bare NiSi(010), in the setting Pnma, whose b is the shortest axis, Hf atom (bonded to 4 N) of intact adsorbed Hf(NEtMe)4, coverage 0.44 per nm²
functional: r2SCAN+rVV10
remark: the thin slab distorts; the surface is metastable, as it has a lower form
shortest bond length Hf-N: 2.06 Å
longest bond length Hf-N: 2.28 Å
height above the adsorbate-free surface's top heavy atom: 2.2 Å

surface reaction N2H4(ads) → NH2NH(ads) + H(ads) on Ru(10-15) precovered with 1.8 ethylcyclopentadienyl groups per nm², periodic surface cell of 1.69 square nanometres
functional: RPBE//rev-vdW-DF2
remark: not checked against measurements
reaction energy (each species adsorbed separately): -0.62 eV

Mg substituting for one Ti atom 1.0 Å beneath the Si-terminated (021) surface of C49-TiSi2, a < c < b, Mg relaxes to an off-lattice position
functional: rev-vdW-DF2
remark: this method missed its lab check on pure metals; the real surface would probably be partly covered by its own adatoms
substitution energy (Mg taken from solid Mg, Ti returned to solid Ti): 1.54 eV
segregation energy (from the like site 4.5 Å deep, negative if this site is favored): -1.30 eV

amorphous SiOC (9 at.% C, no H, modeled as Si42C10O64), reaction Si-O + H2S → Si-SH + H-O of one molecule with one Si-O bond, for one 1.68 Å Si–O bond selected for low transition-state energy, attacked Si coordinated by 3 O and 1 C, leaving O by 2 Si, Si–O–Si angle 125°
functional: r2SCAN+rVV10
remark: this method missed its lab check on reaction energies; the glass is a bond-switching model
free energy of reaction (each gas at 1 bar, 25 °C): -0.15 eV
free energy of reaction (each gas at 1 bar, 400 °C): 0.46 eV
free energy of reaction (each gas at 1 bar, 900 °C): 1.22 eV

initially clean, unterminated 4H-SiC(11-20) after adsorbing 14.9 nm⁻² of Cl, reaction 1/2 Cl2(g) → Cl(surface), in-plane supercell area: 1.07 nm2
functional: rev-vdW-DF2//r2SCAN+rVV10
remark: r2SCAN+rVV10 missed its lab check on metals; a rebuilt layer, which a real surface needn't reach
mean reaction energy (from zero up to this coverage): -1.77 eV
mean reaction energy (from 11.2 per nm² up to this coverage): -1.46 eV

Ge-substituted diamond (Fd-3m, Ge/(Ge+C) = 1.56%, Ge content 2.8×10²¹ cm⁻³), neutral dopants in a periodic supercell, undoped r2SCAN lattice parameters, without SOC
functional: LAK on r2SCAN geometries
remark: not checked against measurements
shift on doping of the lowest level into which the valence band edge splits: -1.703 eV
spectral weight of the lowest level into which the valence band edge splits: 8 %
shift on doping of the second-lowest level into which the valence band edge splits: 0.231 eV
spectral weight of the second-lowest level into which the valence band edge splits: 89 %

CH3CHI adsorbed on Ir(111) with a precoverage of 2.9 CH2CHCH2 nm⁻², periodic surface cell of 1.03 square nanometres
functional: r2SCAN+rVV10//rev-vdW-DF2
remark: the same calculation in rev-vdW-DF2 missed its lab check on clean surfaces
formation energy (against CH4(g), HI(g) and H2(g)): 0.76 eV

polar orthorhombic (Pca21) HfO2 with Sn on 6.25% of the cation sites, -2% biaxial strain relative to the polar phase's (001) plane, lowest-energy orientation for this phase, one Hf30Sn2O64 SQS cell
functional: r2SCAN+rVV10
remark: not checked against measurements
energy relative to the polar Pca21 film: -22.7 meV per formula unit